Calculated properties

[DFT (r2SCAN)] Cu2AlBO4 [I-4]: magnetic moment = 0.00 μB/atom
[hybrid DFT (HSE06)] AgF8Hg2Y [No. 97]: computed least direct gap = 2.52 eV
[DFT (r2SCAN)] PtS [P42/mmc]: density = 10.10 g/cm³, energy above competing phases = -124 meV/atom, cohesive energy = 4.86 eV/atom [lab value: density = 10.04 g/cm³ (298 K), cohesive energy = 921 kJ/mol (heats of formation)]
[DFT (r2SCAN)] Al2B2Fe3 [No. 65]: density = 5.77 g/cm³, energy above competing phases = 29 meV/atom, cohesive energy = 5.06 eV/atom, states at Fermi level = 0.34 per eV per atom